Computed values

Ru(0001) (clean surface), RuO4 adsorbed on a full inhibitor layer of CF3COOH (bound by CF3COOH → C2O2F3* + ½ H2; 6.3 per nm²), less one molecule per cell,, 1.57 nm² cell, gas at 10 Pa
functional: transition-state theory on r2SCAN+rVV10
remark: not checked against measurements; it binds more strongly between the inhibitors; with estimated vibrations
base-10 logarithm of the equilibrium fractional coverage of the intact adsorbate at 250 °C, without reactions: -9.2

a-SiO2 slab with 4.1 surface OH per nm², tris(acetylacetonato)iridium adsorbed on a full inhibitor layer of (dimethylamino)trimethylsilane (bound by SiMe3(NMe2) + H* → SiC3H9* + C2H7N; 2.8 per nm²), 1.45 nm² cell, gas at 10 Pa
functional: transition-state theory on r2SCAN+rVV10
remark: not checked against measurements; crowded by its periodic images; one patch of a glass that a learned potential made; the slab has a lower form; with estimated vibrations
base-10 logarithm of the equilibrium fractional coverage of the intact adsorbate at 250 °C, without reactions: -7.8

a-Al2O3 slab with 7.2 surface OH per nm², trimethoxy(phenyl)silane adsorbed, 2.22 nm² cell, gas at 10 Pa
functional: transition-state theory on r2SCAN+rVV10
remark: not checked against measurements; one patch of a glass that a learned potential made; the slab has a lower form
base-10 logarithm of the equilibrium fractional coverage of the intact adsorbate at 250 °C, without reactions: -1.9

bare W(110), bis(ethylcyclopentadienyl)ruthenium adsorbed on a full inhibitor layer of ethanol (bound by EtOH → C2H5O* + ½ H2; 6.7 per nm²), 1.48 nm² cell, gas at 10 Pa
functional: transition-state theory on optB88-vdW//r2SCAN+rVV10
remark: not checked against measurements; with estimated vibrations
base-10 logarithm of the equilibrium fractional coverage of the intact adsorbate at 250 °C, without reactions: -7.2

bare Cu(111), HfI4 adsorbed on a full inhibitor layer of 3-hexyne (bound by hexyne → C6H9* + ½ H2; 2.7 per nm²), 1.48 nm² cell, gas at 10 Pa
functional: transition-state theory on r2SCAN+rVV10
remark: not checked against measurements; the inhibitors move aside, over an unknown barrier; with estimated vibrations
base-10 logarithm of the equilibrium fractional coverage of the intact adsorbate at 250 °C, without reactions: -1.7

amorphous Si3N4 surface with 4.3 NH2 nm⁻² and 4.3 NH nm⁻², W(CO)6 adsorbed, 1.16 nm² cell, gas at 10 Pa
functional: transition-state theory on rev-vdW-DF2//r2SCAN+rVV10
remark: not checked against measurements; one patch of a glass that a learned potential made; the slab has a lower form
base-10 logarithm of the equilibrium fractional coverage of the intact adsorbate at 250 °C, without reactions: -9.4